First-principles data

BaPd2Ge (space group P63/mmc), (11-20) surface, 4.4 Å film
functional: vdW-DF3-opt1
remark: doubtful: it includes the strain energy of another functional's geometry
surface energy σ: 0.9 J m⁻²

Y$_2$PtPd$_5$ (space group Pbam), neutral krypton interstitial defect, 32-atom cell, from the pure elements
functional: HSE
remark: doubtful: it includes the strain energy of another functional's geometry
formation energy: 9.5 eV

Cu$_2$ZnSnS$_4$ (space group I$\bar{4}$), arsenic incorporated on the zinc sublattice, 1 in 4
functional: GGA-PBEsol
substitutional energy: 3.0 eV

Sb$_2$OS$_2$ (110) (space group Cmc2$_1$), 3.7 Å film
functional: r²SCAN
CBM depth below vacuum: 4.1 eV

CuZnBi (space group F-43m), (110) surface, 8.7 Å film
functional: HSE
calculated energy gap: 0.0 eV

YSc$_4$N$_5$ (space group I4/m)
functional: GGA-PBEsol
volume per atom: 12 Å^3/atom

Ba$_2$SiSe$_4$ (space group Ama2), boron incorporated on the silicon sublattice, 1 in 4
functional: r²SCAN
total spin magnetic moment of the cell: 0.999 μB
largest single-site spin moment (m$_{max}$): 0.203 μB

ZrTi$_6$Ge$_4$ (space group R$\bar{3}$m)
functional: PET-OMat-S (machine-learned potential)
stiffness matrix element C44: 51.96 GPa
ν$_H$: 0.310
isotropic aggregate V$_P$: 5.634 km/s
aggregate shear-wave velocity V$_S$: 2.957 km/s
Debye temperature from elastic constants: 385.5 K

NbB$_2$ (space group P$\bar{3}$m1), silicon incorporated on the niobium sublattice, 1 in 18
functional: SG4
remark: doubtful: it includes the strain energy of another functional's geometry
substitutional energy: 4.6 eV

BaNi$_4$O$_8$ (space group R$\bar{3}$m), bismuth incorporated on the nickel sublattice (site 1 of 2), 6.25% Bi
functional: r²SCAN
density of states within about 0.4 eV of the Fermi energy: 0.134 states/eV per atom
spin polarization near E$_F$: 80.45 %
total spin magnetic moment of the cell: 9 μB
largest single-site spin moment (m$_{max}$): 0.839 μB

Sn$_2$SSe$_3$ (space group R$\bar{3}$m), ultrathin sheet, 1 layer
functional: MS-B86bl
calculated energy gap: 1.1 eV

BaPt2As2 (space group I4/mmm), neutral Pt-on-As antisite (6-fold site), 30-atom cell, from the pure elements
functional: r²SCAN
formation energy: 0.9 eV

TiWP$_2$ (10$\bar{1}$0) (space group P$\bar{3}$m1), 11.0 Å film
functional: HSEsol
density of states within about 0.2 eV of the Fermi energy: 0.542 states/eV per atom

Ta3RuSe8 (space group Cm), Bi substituting for Se (site 3 of 4), 1 in 16
functional: HSE
remark: doubtful: it includes the strain energy of another functional's geometry
substitutional energy: 2.0 eV

Te$_2$As$_2$S (space group R$\bar{3}$m), ultrathin sheet, 3 layers
functional: vdW-DF-cx
CBM depth below vacuum: 4.2 eV

Au$_{16}$Al$_7$Ge (space group Cmmm), middle pair
functional: PET-OMAD-S (machine-learned potential)
pair interaction energy (negative = attractive): -0.024 eV